GGA-PBE gives HfO2 (space group P4_2/nmc, tetragonal) (+1% uniaxial strain along [001]) an average Poisson strain of -0.092 %.